Calculated properties

β-silicon nitride (P63/m), Ag replacing Si, charge -1, spin 1, about Cs symmetry, nucleus: Si with 4 N at 1.67 to 1.74 Å, 3.2 Å from the atom with the most spin by r2SCAN on HSE06 geometries (remark: the isotropic part lacks core polarization) -> isotropic ²⁹Si hyperfine parameter A_iso 6.02 MHz, anisotropic part b of the silicon-29 hyperfine interaction (where A∥ = a + 2b) -0.87 MHz
α-aluminum oxide (R-3c), Au replacing Al, charge 0, spin 1, about C3 symmetry, nucleus: O with 3 Al at 1.84 to 2.00 Å and 1 Au at 2.16 Å, 2.16 Å from the atom with the most spin, mean of 3 alike by DD-PBE0 on HSE06 geometries -> Fermi contact hyperfine coupling a_iso of ¹⁷O -38.0 MHz, electron–nuclear dipolar coupling constant T for ¹⁷O (A∥ = A_iso + 2T) -15.2 MHz, nuclear quadrupole coupling constant of ¹⁷O 2.84 MHz, N↑ − N↓ in the atom's Voronoi cell 0.164 electrons
initially clean m-WO3(001) with an adsorbed HF density of 3.7 × 10¹⁴ cm⁻², removal of one surface atom as H2O(g), surface unit cell of 1.08 nm² by RPBE//r2SCAN+rVV10 (remark: not checked against measurements; an upper bound) -> removal energy at the easiest site found, with any ligands taken from the surface 0.50 eV
C on As's site with added H near the interface of Al2O3 on As-terminated In0.5Ga0.5As(001), depth 3.8 Å in the In0.5Ga0.5As, upper As-terminated (001) face against Al2O3, interface 1 by DFT (r2SCAN) (remark: one site in one model; not checked against measurements) -> passivation energy referenced to molecular H2 (negative = exothermic, E_F at mid-gap of In0.5Ga0.5As) -0.75 eV
bare monoclinic HfO2(-111), surface Hf atom (bonded to 6 O, and to Se of the adsorbate; 1.3 Å below the adsorbate-free surface's top heavy atom; one of 2 alike) beside reacted H2Se (split into HSe (on Hf) and H (on O)), coverage 0.76 per nm² by PBEsol ΔSCF on r2SCAN+rVV10 geometries (remark: its lab check passed, but had no case like this; its calibration, in a metal, may not carry over; other products may be lower; less sure for a transition metal in a compound) -> Hf 4f7/2 binding energy (referenced to the vacuum level of the adsorbate-free surface, calibrated to one measured line) 21.25 eV
OH-terminated α-cristobalite SiO2(101) with 4.9 single Si-OH groups per nm², band of the antisymmetric Hf-Cl stretch of Cl bonded to Hf (mixed with the torsion of OH bonded to Si; one mode per cell) at the reacting site before the step O-HfCl3* + H2 → O-HfHCl2* + HCl (earlier: HfCl4 binds at O-H and loses Cl as HCl), 1.6 nm² supercell by r2SCAN+rVV10 (remark: such values missed their lab check in r2SCAN+rVV10; less sure, as it couples to atoms that were held) -> wave number (harmonic) 366 1/cm, ν̃_harm with H replaced by ²H 356 1/cm
atomic N overlayer on the Al-terminated (110) facet of Al3Ti, N areal density 10.0 atoms nm⁻² by BEEF-vdW on rescaled rev-vdW-DF2 geometries (remark: the same calculation in rev-vdW-DF2 missed its lab check on pure metals; the layer reconstructs the surface, and other reconstructions may be lower; metastable, as a structure with a displaced host atom lies over 1 eV lower) -> mean adsorption energy per adsorbed N atom with respect to gaseous NH3 minus 3/2 H2, negative = exothermic -0.25 eV
a parallel bilayer of CdI2-type ZnCl2 on PtS2 in AbC AbC stacking, sites lettered from the bottom, anions in capitals, strained to a common lattice by rev-vdW-DF2 with spin-orbit coupling (remark: not checked against measurements) -> valence band maximum with respect to the top-side vacuum level, at 0.33 of the Γ→K distance -6.231 eV, share of the VBM partial charge density in layer 1 from the bottom 96 %, share of the VBM partial charge density in layer 2 from the bottom 4 %, energy of the conduction band bottom at 0.46 of the Γ-to-M distance, measured from the vacuum level above -4.577 eV, layer 1 contribution to the CBM (layers counted from the bottom) 98 %, layer 2 contribution to the CBM (layers counted from the bottom) 2 %